crystal	space group	system	theory	density of states within about 0.4 eV of the Fermi energy [states/eV per atom]
TiMo3Fe8	P3m1	uniaxial [0001] strain of -1.5%, laterally clamped	DFT (PBE)	1.351
Sn4S5Te3	Cm	+3% biaxial strain in (100), no Poisson relaxation	DFT-LDA	0.247